| Crystal | Case | Method | Center-to-ligand d_min(Mo–C) [Å] | Maximum centre-to-ligand Mo–C distance [Å] | Internuclear separation R(Mo–N) [Å] | Minimum bond angle θ(C–Mo–C) [degrees] | Largest C–Mo–C bond angle [degrees] | Smallest angle subtended at molybdenum by its carbon and nitrogen neighbours [degrees] |
|---|---|---|---|---|---|---|---|---|
| gaseous Mo(CO)5(NMe3) | name: pentacarbonyl(trimethylamine)molybdenum | ωB97X-D3(BJ) | 1.973 | 2.048 | 2.383 | 88 | 175 | 91 |